First-principles data

A Ga atom (bonded to 4 O; to 5 O without the defect; 1.82 Å from the defect) at an O vacancy (charge +2; the missing O was bonded to 3 Ga; nearest metals Ga at 1.8 Å, Ga at 2.4 Å, Ga at 2.6 Å, Ga at 2.9 Å and Ga at 3.3 Å) in Ga-Zn-O in the amorphous phase (Ga:Zn at. ratio 5:1) was studied in LAK on r2SCAN geometries (remark: such values missed their lab check; a learned potential made the glass; includes a lasting rearrangement of the glass; the sign means little, as η is near 1), where its C_Q (e²qQ/h) of ⁷¹Ga equals 10.7 MHz.
A Ga atom (bonded to 4 O; 3.74 Å from the defect) at an O vacancy with one H 4.1 Å away (charge -1; as H on metal; the missing O was bonded to 2 Ga and 1 Zn; the metals nearest to the vacant site are Zn at 1.3 Å, Ga at 1.4 Å, Ga at 2.5 Å, Ga at 3.3 Å and Ga at 3.7 Å) in amorphous Ga-Zn oxide (Ga:Zn = 2:1) was studied in r2SCAN (remark: such values missed their lab check; a learned potential made the glass; metals trap two of the electrons; includes a lasting rearrangement of the glass), where its C_Q (e²qQ/h) of ⁷¹Ga equals 16.1 MHz and its electric field gradient asymmetry parameter equals 0.70.